Simulation summary

According to transition-state theory on optB88-vdW//r2SCAN+rVV10, trimethylaluminium adsorbed on a full inhibitor layer of butanethiol (bound by BuSH → C4H9S* + ½ H2; 6.1 per nm²), less one molecule per cell, on bare W(110) (1.48 nm² cell, gas at 10 Pa) (remark: not checked against measurements; the reference layer relaxed to a lower form; with estimated vibrations) has a common logarithm of the fraction of sites occupied by the intact molecule at equilibrium at 250 °C, disregarding reactions of -7.3.

According to r2SCAN+rVV10, the reaction Hf(NMe2)4 → C8H23HfN4* + H* (by C-H scission; Hf(NMe2)4 = tetrakis(dimethylamido)hafnium) on bare RuO2(110) (1.18 nm² cell) (remark: this method missed its lab check on barriers; r2SCAN+rVV10's magnetism here may be an artefact) has an energy barrier with respect to the adsorbed state of 0.24 eV and an apparent barrier (transition state vs. separated reactants) of -4.55 eV.

At the r2SCAN+rVV10 level, MoCl5 adsorbed on a full inhibitor layer of (dimethylamino)trimethylsilane (bound by SiMe3(NMe2) + H* → SiC3H9* + C2H7N; 3.1 per nm²) on hydroxylated monoclinic HfO₂(1̄11) slab with a terminal OH density of 2.3 nm⁻² and a bridging OH density of 2.3 nm⁻² (1.31 nm² periodic slab model) shows a minimum Cl(molecule)–H(inhibitor) distance of 2.91 Å, a height of the precursor Mo atom above the topmost heavy atom of the undisturbed layer of 2.6 Å and a q_Bader of the adsorbed molecule of -0.03 e.

At the transition-state theory on rev-vdW-DF2//r2SCAN+rVV10 level, H2 adsorbed on a full inhibitor layer of CF3COOH (bound by CF3COOH → C2O2F3* + ½ H2; 6.3 per nm²) on clean Ru(0001) surface (1.57 nm² periodic slab model) (remark: r2SCAN+rVV10 missed its lab check on layers' densities and losses) shows an Arrhenius desorption activation energy of the intact molecule at 250 °C of 0.37 eV, a log10 k_des (k_des in s⁻¹) for desorption of the intact molecule at 150 °C of 10.9, a log10 k_des (k_des in s⁻¹) for desorption of the intact molecule at 250 °C of 11.7, a log10 k_des (k_des in s⁻¹) for desorption of the intact molecule at 350 °C of 12.3 and a log10 k_des (k_des in s⁻¹) for desorption of the intact molecule at 450 °C of 12.7.